[HSE] Ba3SiCl2 (Immm), (100) surface, 11.7 Å film (remark: doubtful: it includes the strain energy of another functional's geometry): surface energy = 0.56 J/m2
[r²SCAN] Fr₂KAgF₆ (Fm3̄m), neutral O at an interstitial site (Oᵢ), supercell size: 30 atoms, reference: pure elements: formation energy = 3.74 eV